DFT results

We ran PBEsol on the band of the wag of SiH2 bonded to two Si (2 modes per cell) at the reacting site before the step H* + H* → H2(g) (with one atom from each of two neighbouring top atoms that aren't dimerised (SiH-H and SiH-H); each site atom also has an outer H) on H:Si(001)-2×1 (2.4 nm² supercell) (remark: not checked against measurements) and found that its integrated IR absorption intensity per cell, polarised along the surface normal is 0.0 km/mol.

We ran PBEsol on the band of the bend of NH bonded to three Al (the lower in wavenumber of 2 such; one mode per cell) at the reacting site after the step N-H* + MoO2Cl2 → N-MoO2Cl* + HCl on AlN(10-10), with one NH2 on each top Al and one H on each top N (0.9 nm² cell) (remark: not checked against measurements; the product may have lower forms; rough, from few k-points) and found that its IR intensity per cell summed over both in-plane directions is 170 km/mol.

We ran r2SCAN+rVV10 on the band of the O-H stretch of OH bonded to Ga (6 modes per cell) on (OH + H)/GaAs(110) at full coverage (one OH atop each surface Ga, one H atop each surface As) (1.4 nm² supercell) (remark: not checked against measurements) and found that its integrated IR absorption intensity per cell, polarised along the surface normal is 60 km/mol.

When the band of the Hf-N stretch of N bonded to two C and Hf (mixed with the rock of CH3 bonded to N; one mode per cell) at the reacting site before the step O-Hf(C5H5)(NMe2)2* → O-HfH(C5H5)(NMe2)* + MeN=CH2 (earlier: HfCp(NMe2)3 binds at O-H and loses NMe2 as HNMe2) on α-cristobalite SiO2(101) with 4.9 single silanols per nm² (1.6 nm² cell) is calculated with PBEsol (remark: not checked against measurements), the integrated IR absorption intensity per cell, polarised along the surface normal is 0.6 km/mol.

When the band of the antisymmetric deformation of CH3 bonded to N (mixed with the antisymmetric deformation of CH3 bonded to C; scissor of CH2 bonded to C and N; 6 modes per cell) at the reacting site after the step N-H* + Hf(NEtMe)4 → N-Hf(NEtMe)3* + HNEtMe on (0001) surface of β-Si₃N₄ bearing 6.0 NH₂ and 6.0 NH per square nanometer (1.5 nm² supercell) is calculated with rev-vdW-DF2 (remark: not checked against measurements; the product may have lower forms), the integrated IR absorption intensity per cell, polarised along the surface normal is 9.0 km/mol.

When the band of the Si-O stretch of OH bonded to Si (mixed with the motion of the slab's own bonds; bend of OH bonded to Si; the higher in wavenumber of 2 such; one mode per cell) on Si0.5Ge0.5(100), with OH on each dimer's Si and H on its Ge, on alternate sides of the row (1.2 nm² supercell) is calculated with r2SCAN+rVV10 (remark: not checked against measurements; this method's intensities are noisy on Si and Ge, and weak ones by twofold or more; one random arrangement of the alloy), the integrated IR absorption intensity per cell, polarised along the surface normal is 1.0 km/mol.

We ran r2SCAN+rVV10 on the band of the bend of GeH bonded to three Ge (8 modes per cell) at the reacting site after the step Ge-H* + Hf(NEtMe)4 → Ge-Hf(NEtMe)3* + HNEtMe on H-passivated Ge(100)-2×1 surface made up of H–Ge–Ge–H dimers (1.3 nm² supercell) (remark: not checked against measurements; this method's intensities are noisy on Si and Ge, and weak ones by twofold or more; the product may have lower forms) and found that its integrated IR absorption intensity per cell, polarised along the surface normal is 1.3 km/mol.

When the band of the rock of CH2 bonded to C and S (mixed with the rock of CH3 bonded to C; one mode per cell) at the reacting site after the step EtSH → SEt* + H* (EtSH dissociates at a bond to H) on bare Ru(0001) surface (1.0 nm² supercell) is calculated with PBEsol (remark: not checked against measurements; the product may have lower forms), the integrated IR absorption intensity per cell, polarised along the surface normal is 0.0 km/mol.

When the band of the O-H stretch of hydrogen-bonded OH bonded to two Al (2 modes per cell) at the reacting site before the step O-H* + MoOCl4 → O-MoOCl3* + HCl on OH-terminated α-Al₂O₃(0001) with 15.3 bridging OH nm⁻² (1.4 nm² supercell) is calculated with PBEsol (remark: not checked against measurements), the integrated IR absorption intensity per cell, polarised along the surface normal is 0.4 km/mol.

When the band of the torsion of OH bonded to Zr (3 modes per cell) on hydroxylated m-ZrO₂(-111) (per nm²: 2.3 terminal OH, 2.3 μ-OH, 2.3 H₂O) (1.3 nm² supercell) is calculated with r2SCAN+rVV10 (remark: not checked against measurements), the integrated IR absorption intensity per cell, polarised along the surface normal is 0.1 km/mol.

When the band of the rock of CH3 bonded to C (mixed with the C-C stretch of CH3 bonded to C; the lower in wavenumber of 2 such; one mode per cell) at the reacting site after the step EtSH → SEt* + H* (EtSH dissociates at a bond to H) on bare Mo(110) surface (1.1 nm² supercell) is calculated with rev-vdW-DF2 (remark: not checked against measurements; the product may have lower forms), the integrated IR absorption intensity per cell, polarised along the surface normal is 5.6 km/mol.

When the band of the O-H stretch of OH bonded to two Sr (4 modes per cell) on hydroxylated tetragonal SrTiO3(001), SrO-ended, with 3.3 OH that bridge two Sr and 3.3 lattice OH per nm² (1.2 nm² cell) is calculated with PBEsol (remark: not checked against measurements; the real surface's full reconstruction is left out), the integrated IR absorption intensity per cell, polarised along the surface normal is 29 km/mol.

When the band of the symmetric C-H stretch of CH3 bonded to Si (3 modes per cell) at the reacting site after the step SiMe3(NMe2) → SiMe3* + NMe2* on clean monoclinic HfO₂(-111) surface (1.3 nm² supercell) is calculated with PBEsol (remark: not checked against measurements; the product may have lower forms), the integrated IR absorption intensity per cell, polarised along the surface normal is 1.2 km/mol.

We ran r2SCAN+rVV10 on the band of the bend of CH bonded to three C (mixed with the motion of the slab's own bonds; 8 modes per cell) at the reacting site after the step C-H* + MoO2Cl2 → C-MoO2Cl* + HCl on diamond(111), with one H on each top C atom (0.9 nm² cell) (remark: not checked against measurements; the product may have lower forms) and found that its integrated IR absorption intensity per cell, polarised along the surface normal is 2.0 km/mol.